Computed values

the isolated neutral Rb–Ba diatomic system (screened-to-unscreened ratio of the internuclear potential, for the lowest state found) was studied in scalar-relativistic r²SCAN (remark: not checked against measurements), where its screening function of the repulsive pair potential at 0.8 Å equals 0.0164, its screening function of the repulsive pair potential at 0.9 Å equals 0.0120, its screening function of the repulsive pair potential at 1 Å equals 0.00901, its screening function of the repulsive pair potential at 1.1 Å equals 0.00693, its screening function of the repulsive pair potential at 1.2 Å equals 0.00537 and its screening function of the repulsive pair potential at 1.3 Å equals 0.00415. Within HSE06 hybrid DFT, Ta_Hf in o-hafnium(IV) oxide (Pca21) (M_tot = 1 μ_B at q = 0, M_tot = 2 μ_B at q = -1) is found to have a (0/−1) defect level above the top of the valence band of 5.17 eV and a (0/−1) defect level below the bottom of the conduction band of 0.92 eV. V_O-C_O in monoclinic gallium sesquioxide (global-minimum configuration found for each charge state) was studied in r2SCAN meta-GGA (remark: its two charges lie on unlike sites or axes; not checked against measurements), where its (+2/0) defect level above the top of the valence band equals 1.87 eV, its ∂(ε(+2/0) − E_VBM)/∂P equals 9 meV/GPa and its ∂(E_CBM − ε(+2/0))/∂P equals 36 meV/GPa. Within r²SCAN+rVV10, SiH4/β-Si3N4(0001) with 6.0 F nm⁻² and 6.0 NH nm⁻² (adsorbed without dissociation, 0.67/nm²) is found to have a shortest non-bonded adsorbate H to surface H distance of 2.16 Å and a largest Δr(Si–H) upon adsorption of 0.003 Å. the aqueous oxidation of the Si-Si bond of Si(OH)3-SiH3 (a cluster model of silicon) by H2O2 (6 further explicit waters, etchant at 1 mol/L, multistep oxidation) was studied in ωB97M-V/C-PCM//B3LYP-D4 (remark: this method missed its lab check; in ωB97M-V/SMD it lies below a neighboring minimum, so is no barrier from that side), where its Gibbs free energy of the first transition state (Si-O bond formation and H transfer) relative to the separated reactants at 25 °C equals 72.9 kJ/mol. Within PBEsol on r²SCAN geometries, the recoil ejection of Cl from the surface of Cu(100), with half a layer of Cl in fourfold hollows (c(2×2)) (outermost Cl atom with 4 Cl-Cu bonds to the surface, recoil along the outward surface normal, 1.01 nm² cell, 0 K) (remark: the same calculation in r2SCAN missed its lab check on differences between elements' cohesive energies) is found to have an energy to remove a neutral Cl atom to infinity without relaxation of 3.66 eV. The band of the Si-N stretch of N bonded to two C, Hf and Si (mixed with the skeletal bend at N bonded to two C, Hf and Si; one mode per cell) at the reacting site after the step Hf(NEtMe)4 → Hf(NEtMe)3* + NEtMe* on pristine Si(100) in the p(2×2) asymmetric-dimer structure (slab model with a cell area of 1.2 nm²) was studied in rev-vdW-DF2 (remark: not checked against measurements; the product may have lower forms), where its integrated IR absorption intensity per cell, polarised along the surface normal equals 4.8 km/mol. Within DD-r²SCAN, F on C's site next to a vacancy of Si in 4H-SiC (P63mc) (on the hexagonal site of C and the quasi-cubic site of Si, net spin 1 μB at charge 0 and 0 μB at charge -1) (remark: such barriers missed their lab check, and real ones can be far lower) is found to have a classical barrier for electron capture at charge state 0 (configuration-coordinate diagram) of 0.45 eV, a Marcus barrier for electron capture in charge state 0 of 0.49 eV and a hole capture barrier from Marcus theory (initial charge state -1) of 2.05 eV. Within transition-state theory on CCSD(T)//PBE0-D3(BJ), the gas-phase reaction Sc(OiPr)3 → ScH(OiPr)2 + Me2CO (remark: not checked against measurements; the saddle lies below the separated products; a lower saddle may have been missed) is found to have a log10[k∞(200 °C)/s⁻¹] of -7.2, a log10[k∞(300 °C)/s⁻¹] of -2.5 and a log10[k∞(400 °C)/s⁻¹] of 0.7. the isolated neutral Cs–Lu diatomic system (in the lowest electronic state located) was studied in scalar-relativistic r²SCAN, where its HOMO energy at 1.5 Å equals -3.00 eV, its HOMO energy at 1.6 Å equals -2.65 eV, its HOMO energy at 1.8 Å equals -2.69 eV, its HOMO energy at 2 Å equals -2.60 eV, its HOMO energy at 2.2 Å equals -2.54 eV and its HOMO energy at 2.4 Å equals -2.56 eV. Within B3LYP-D4/C-PCM, the HF2⁻-induced splitting of the Hf–O bond in a water-solvated hafnium silicate cluster (HfF3-OSi(OH)3) (1 M etchant, 3 more waters treated explicitly, bond from the metal to the incoming group forms first) (remark: this method missed its lab check; the metal has fewer neighbors than in many solids, so may react far more easily than its film; the metal may hold too few waters; ωB97M-V's barriers on metals are below measured ones; forms with a further bridge, which can be much lower, were left out) is found to have a Gibbs free energy increase at 25 °C between the two points that define the ωB97M-V barrier of 56.3 kJ/mol. Within B3LYP-D4/C-PCM, the intermediate in the aqueous cleavage of the Si-O bond of Si(OSiH3)(OH)F-OSiH3 (a cluster model of SiO2) by F⁻ (3 further explicit waters, etchant at 1 mol/L, associative path; at this point: adduct) is found to have a length of the Si–O bond to the leaving group of 1.679 Å. An H atom (neighbours In at 1.82 Å (which has 4 O); nearest O at 2.57 and 2.75 Å) at interstitial H (charge -1; as H on metal; nearest metals In at 1.8 Å, Ga at 2.7 Å, Zn at 2.9 Å, Ga at 2.9 Å and In at 2.9 Å) in amorphous InGaZnO4 cooled from the melt at 3 K/ps was studied in LAK on r²SCAN geometries (remark: such values missed their lab check, which had only other elements; a learned potential made the glass; usually not the lowest form at this charge; includes a lasting rearrangement of the glass), where its quadrupolar coupling C_Q(²H) equals 0.045 MHz and its quadrupolar asymmetry parameter η_Q equals 0.15. H interstitial close to the Si(001)/HfO2 interface (7.9 Å into the Si from interface 2, the lower (001) face of Si against HfO2, bonded to 2 Si at charge +1, bonded to 1 Si at charge -1) was studied in HSE06 hybrid DFT (remark: one site in one model; shallow levels aren't counted; its depth differs with its charge), where its most stable defect charge state with the Fermi energy at the top of the silicon valence band equals 1 e and its stable charge state at the Si CBM equals -1 e. the (0001) surface of α-Al2O3 with 10.2 HCl per nm² adsorbed on the clean surface (in-plane supercell area: 1.37 nm2) was studied in r²SCAN+rVV10 (remark: a rebuilt layer, which a real surface needn't reach), where its mean net atomic charge (Bader) of added Cl with 1 Al neighbours equals -0.80 e and its mean Cl-Al bond length for added Cl bonded to 1 Al equals 2.133 Å. Vacancy-trapped nitrogen in molybdenum (Mo) (Im-3m) (relative to the vacancy-free host, N adjacent to 5 Mo, NH3 as N source and H2 as by-product) was studied in PBEsol on rescaled r²SCAN geometries (remark: not checked against measurements), where its heat of solution without zero-point correction equals 2.54 eV and its E_sol incl. r2SCAN ZPE equals 2.13 eV.